DFT results

compound, space group, system, method, remark, magnetic moment [Bohr magnetons per atom], lab value
Y3Co2Ga, P4/mmm, -0.75% biaxial strain parallel to (001), GGA-PBEsol, doubtful, 0.16, -
MnCo, Pm-3m, +2.4% biaxial strain parallel to (110), r²SCAN, -, 2.03, -
Gd2Co2Si3Ge3, C2, -, PBEsol+SOC, -, 1.36, -
Heusler MnCo2Si, -, +1% biaxial strain parallel to (001), LAK, -, 1.25, unstrained MnCo2Si (Fm-3m): saturation moment per atom 1.27 μB (ground state)
La3FeNiAu2, Cm, -, AM05, not the ground state, 0.24, -
rhombohedral LaFeO3, R-3c, -, PBEsol+SOC, -, 0.73, "LaFeO3 (orthorhombic perovskite, Pnma): saturation moment per atom 0.0088 μB (single crystal, in a saturating field, weak ferromagnetic moment of canted antiferromagnet)"
MnPbSeTe, Pmn21, -, rSCAN, not the ground state, 1.25, -
RbCeS2, R-3m, "under uniaxial strain of +2.4% in the [1-100] direction, other dimensions fixed", PBEsol+SOC, -, 0.24, -
Co2CrSe4, P-42m, -, r²SCAN+rVV10, doubtful, 0.52, -
NiAgCu3, R3m, -, GGA-PBEsol, -, 0.04, -
Sr4BiMoH4, Cmmm, -, r²SCAN, -, 0.48, -
L12 CrPd3, Pm-3m, -0.5% uniaxial strain along [001], r²SCAN+rVV10, -, 0.00, -
trirutile-type NiTa2O6, -, -, r²SCAN, -, 0.22, -
Ta2W2Co, I4/mmm, -, r²SCAN+rVV10, not the ground state, 0.35, -
Cu2MoBr6, R-3, -2.4% biaxial strain in the (0001) plane, PBEsol+SOC, -, 0.22, -
V2Cu5Pd, C222, -, optB86b-vdW, not the ground state, 0.43, -
ScMnPb, P63/mmc, -, r²SCAN, -, 1.07, -
Ni2SiO4, Fd-3m, +1.5% biaxial strain parallel to (111), GGA-PBEsol, -, 0.57, -
ScMnNi4, F-43m, -, AM05, -, 0.89, -
NiGa2S4, C2/m, "ε_[010] = -4.5%, uniaxial", OFR2, -, 0.00, -
BaCu3O4, Cmmm, -, PBEsol+D3(BJ), -, 0.06, -
Sc2MnRu2Sn, C2/m, -, HISS, -, 0.51, -
NdRuAsO, P4/nmm, -, r²SCAN, doubtful: the cell isn't fully relaxed, 0.75, -
CaFe2Si2, I4/mmm, +2% uniaxial strain along [100], GGA-PBEsol, -, 0.24, -
YMoO3, Pnma, +2.4% uniaxial strain along [001], r²SCAN+D3(BJ)-ATM, not the ground state, 0.60, -
half-Heusler ErPtBi, -, -1% biaxial strain parallel to (001), r²SCAN, -, 0.97, -
B20 MnSi, P213, -, optB86b-vdW, -, 0.49, "saturation moment per atom 0.2 μB (B20, spontaneous moment per Mn; helimagnetic in zero field)"
CaFe2Al3, P4/mmm, -, LDA, doubtful: it relaxed to a cell whose proportions differ from the given one's by over 8%, 0.16, -
FePtCoNi5, P4/mmm, -, HSE, -, 1.26, -
SrReF6, R-3, -, HSE, -, 0.38, -
Ba2Fe2OSe2F2, I4/mmm, -, HSE, -, 0.89, -
Cu8Co, I4/mmm, -, GGA-PBEsol, -, 0.11, -